crystal & symmetry & case & method & remark & result \\
\hline
NaRhZrO4 & Imma & Rh vacancy & r2SCAN with HSE06 band edges & further charges may be stable & photoluminescence linewidth at 300 K for recombination of a conduction-band electron with the defect in charge state -2 0.57 eV \\
diopside-type MgCaGe2O6 & - & nitrogen atom occupying an oxygen lattice site (N_O), 8f (0.14, 0.03, 0.01) & r2SCAN with HSE06 band edges & - & photoluminescence linewidth at 300 K for recombination of a conduction-band electron with the defect in charge state 0 0.74 eV \\
AlScTeO6 & P-31c, #163 & fluorine atom occupying an oxygen lattice site (F_O) & r2SCAN with HSE06 band edges & further charges may be stable & luminescence band width at 300 K for capture of a hole by the defect with charge -1 0.73 eV \\
ZnBeGe2N4 & I-4 & N vacancy & r2SCAN with HSE06 band edges & - & luminescence band width at 300 K for capture of a hole by the defect with charge 0 0.48 eV \\
ZrO2 & P42/nmc & V on Zr's site & r2SCAN with HSE06 band edges & further charges may be stable & luminescence band width at 300 K for capture of a hole by the defect with charge 0 0.69 eV \\
normal spinel TiMg2O4 & Fd-3m, #227 & aluminum atom occupying a magnesium lattice site (Al_Mg) & r2SCAN with HSE06 band edges & further charges may be stable & luminescence band width at 300 K for capture of a hole by the defect with charge 0 0.43 eV \\
ordered MgGe0.5Si0.5N2 & Pmn2_1, #31 & antimony atom occupying a germanium lattice site (Sb_Ge) & r2SCAN with HSE06 band edges & - & luminescence band width at 300 K for capture of a hole by the defect with charge 0 0.73 eV \\
Ga2SbAs & I-42d & As on Ga's site & r2SCAN+rVV10 with HSE06 band edges & - & photoluminescence linewidth at 300 K for recombination of a conduction-band electron with the defect in charge state +1 0.20 eV \\
ordered Ga0.75Al0.25P & I-42m, #121 & gallium vacancy (V_Ga), 4d site at (0, 0.5, 0.25) & r2SCAN with HSE06 band edges & - & luminescence band width at 300 K for capture of a hole by the defect with charge 0 0.37 eV \\
ordered Sr0.75Ca0.25O & Cmmm, #65 & calcium vacancy (V_Ca) & r2SCAN with HSE06 band edges & - & photoluminescence linewidth at 300 K for recombination of a conduction-band electron with the defect in charge state -1 0.50 eV \\
MgTi2O10P2 & P2_1/c, #14 & nitrogen atom occupying an oxygen lattice site (N_O), atomic position 4e: 0.26, 0.51, 0.18 & r2SCAN with HSE06 band edges & - & photoluminescence linewidth at 300 K for recombination of a conduction-band electron with the defect in charge state 0 0.80 eV \\
Zn3P2S8 & P-4n2, #118 & sulfur vacancy (V_S), Wyck. 8i, x/a = 0.03, y/b = 0.24, z/c = 0.37 & r2SCAN with HSE06 band edges & further charges may be stable & photoluminescence linewidth at 300 K for recombination of a conduction-band electron with the defect in charge state +1 0.56 eV \\